Simulation summary

compound, symmetry, system, theory, remark, result
O⁻ + SiO⁺ ion-pair channel of gas-phase SiO2 under electron impact, -, -, r²SCAN-D4//ωB97X-D3(BJ), not checked against measurements, 0 K thermochemical limit for the reaction 14.42 eV
glassy Al3O3N, -, one H2 molecule, rev-vdW-DF2 on r²SCAN+rVV10 geometries, "not checked against measurements; a learned potential made the glass; for the intact gas, which may also react with the glass", "ΔE_sol (free gas → lowest-energy site, negative if exothermic, median over 5 cells) 0.44 eV"
aqueous cleavage of the Si-Si bond of SiH(OSiH3)(SiH3)-SiH3 (a cluster model of silicon's native oxide) by water, -, "in neat water with 3 additional explicit waters, associative route", LC-ωPBE-D3(BJ)/SMD//B3LYP-D4, this method missed its lab check, "Gibbs free energy of the reactant complex relative to the separated reactants at 25 °C 24.9 kJ/mol; G_rel of the 1st TS (forming Si–O bond, 25 °C, zero at separated reactants) 89.2 kJ/mol; ΔG(INT1, adduct) at 25 °C relative to separated reactants 84.1 kJ/mol; relative free energy at 25 °C of the adduct formed as the second intermediate, with the sum of the isolated reactants set to zero 88.1 kJ/mol; Gibbs energy of the third transition state relative to the separated reactants (Si-Si breaks and 2 H transfers, 25 °C) 120.0 kJ/mol; ΔG(separated reactants → product complex) at 25 °C -69.0 kJ/mol"
Yb_Li defect at the (11-20) 180° domain wall in R3c LiNbO3, -, "on the Y wall with the defect in charge state +2 at (0.25, 0.25, 0.25) of the paraelectric parent's rhombohedral cell, one defect every 82 Å² of wall", r²SCAN+rVV10, not checked against measurements, "DW migration barrier, defect-free, same wall area 0.212 eV"
Ru(0001) (clean surface), -, "H2O adsorbed on a full inhibitor layer of (dimethylamino)trimethylsilane (bound by SiMe3(NMe2) → SiC5H14N* + ½ H2; 1.9 per nm²), cell footprint 1.57 nm², gas pressure set to 10 Pa", transition-state theory on r²SCAN+rVV10, this method missed its lab check on layers' densities and losses, "log10 of the equilibrium site occupancy (fraction of sites) by the intact molecule at 250 °C, neglecting reactions -6.6"
rhombohedral yttrium oxyfluoride, "R-3m, #166", B_{F}, hybrid DFT (HSE06), a charge may not be stable; the host's gap may be too narrow, (+/2+) thermodynamic transition level above the valence band edge 4.57 eV; (+/2+) thermodynamic transition level below the conduction band edge 2.06 eV; (0/+) thermodynamic transition level above the valence band edge 4.81 eV; (0/+) thermodynamic transition level below the conduction band edge 1.82 eV
surface reaction CH3CH* + O* ⟶ CH3C* + OH* on the Cu(111) slab, -, -, harmonic transition-state theory on rev-vdW-DF2, this method missed its lab check on barriers, "log10 k_fwd (s⁻¹ per site, unit coverages) at 200 °C 4.7; log10 k_fwd (s⁻¹ per site, unit coverages) at 300 °C 6.2; log10 k_fwd (s⁻¹ per site, unit coverages) at 400 °C 7.3; log10 of the backward rate constant in site⁻¹ s⁻¹ at 300 °C and unit coverages 2.4"
"dehydrated a-SiO2 surface carrying free OH groups (1.4 per nm²) alongside strained, exposed Si atoms", -, "O atom (bonded to C, and to Si of the surface) of intact adsorbed MeCHO, θ = 0.69 nm⁻²", r²SCAN ΔSCF on r²SCAN+rVV10 geometries, "its lab check passed, but had no case like this; one small patch, and a learned potential made the glass; the surface is metastable, as it has a lower form; at best metastable, as a reacted form is lower", O 1s initial-state shift vs. the substrate line 2.65 eV
"aqueous cleavage of the Ga-O bond of Ga(OH)2(H2O)-OSn(OH)3 (a cluster model of an oxide of In, Ga, Zn or Sn, such as IGZO or ITO) by HF2⁻", -, "3 additional explicit water molecules, 1 M etchant, pathway in which the metal first binds the incoming group", ωB97M-V/SMD//B3LYP-D4, "this method missed its lab check; includes the metal's uptake of water; the metal may hold too few waters; forms with a further bridge, which can be much lower, were left out", "ΔE_elec of the reactant complex vs. separated reactants -157.3 kJ/mol; relative electronic energy of TS1 (Ga–F formation and H transfer, separated reactants set to zero) -136.3 kJ/mol; ΔE_elec (separated reactants → INT, bond intact, new metal-bound group other than H2O) -169.6 kJ/mol; relative electronic energy of TS2 (Ga-O scission, separated reactants as zero) -154.1 kJ/mol; E_elec(PC) rel. to isolated reactants -172.6 kJ/mol"
La-substituted wurtzite AlN (16.7% cation-site substitution), -, "(0001) film, -1% epitaxial strain, one Al40La8N48 SQS supercell", HSE06 on r²SCAN+rVV10 geometries, this method missed its lab check, calculated E_gap (counting any defect levels) 3.63 eV
θ-alumina, -, "V_{Al}–V_{O} complex, charge 0, spin 1/2, on the Al site with 4 O at a mean 1.77 Å and the O site with 3 Al at a mean 1.83 Å, about Cs symmetry, nucleus: O with 4 Al at 1.81 to 2.03 Å, 2.61 Å from the atom with the most spin, mean of 2 alike", PBEsol on HSE06 geometries, -, isotropic part of the ¹⁷O hyperfine tensor -5.20 MHz; electron–nuclear dipolar coupling constant T for ¹⁷O (A∥ = A_iso + 2T) -6.70 MHz; eQV_zz/h at the ¹⁷O nucleus -0.91 MHz; spin density integrated over the atom's Voronoi cell 0.039 electrons
InF3(01-12), -, "reaction In(NMe2)2* + F* → In vacancy + InF(NMe2)2(g) at a top In atom (originally bonded to 6 F), 1.17 nm² cell", ωB97M-V//r²SCAN+rVV10, not checked against measurements, desorption energy (E_des) of the etch product 4.80 eV
second intermediate species formed as HF splits the silicon–oxygen bond of Si(OH)2F-OSi(OH)3 (a cluster mimicking SiO2) in aqueous solution, -, "3 further explicit waters, etchant at 1 mol/L, associative path; at this point: adduct", B3LYP-D4/C-PCM, -, d(Si–O) for the bond to the leaving group 1.878 Å
perovskite-phase SrSnO3, -, "film orientation: (001), biaxial strain: -1%, SG: P21/m", r²SCAN+rVV10, not checked against measurements, average length of the bonds to strontium 2.659 Å; shortest Sr–X bond (X = any bonded atom) 2.486 Å; effective number of neighbours coordinating strontium 8.3; Δr_max(Sr) from the ideal site 0.15 Å; average length of the bonds to tin 2.049 Å; shortest Sn–X bond (X = any bonded atom) 2.039 Å
"second transition state in the aqueous cleavage of the Sn-O bond of Sn(OH)3-OIn(OH)2(H2O) (a cluster model of an oxide of In, Ga, Zn or Sn, such as IGZO or ITO) by HF2⁻", -, "3 further explicit waters, etchant at 1 mol/L, a path on which the metal first binds the new group; at this point: Sn-F forms", ωB97M-V/SMD//B3LYP-D4, -, Wiberg bond index (WBI) for the Sn-O bond to the departing group 0.41; IAO partial charge of the central Sn 2.00 e; IAO charge on the leaving O -0.88 e; Wiberg bond index of the forming Sn–F bond 0.06
"thermal ALD of Mo3Si on Si-terminated Mo3Si(110) from MoBr4, then SiH4", -, "doses: 10 Pa for 2 s then 100 Pa for 10 s, with 5 s purges", a mean-field microkinetic model on optB88-vdW//rev-vdW-DF2 (worse than guessing on published processes), "this model missed its lab check; growth from the precursor alone may be false; some by-products' volatility is assumed; self-limited growth, off the film's composition", "net GPC (Mo, 100 °C) 5.4 atoms/nm²; net GPC (Si, 100 °C) 11 atoms/nm²"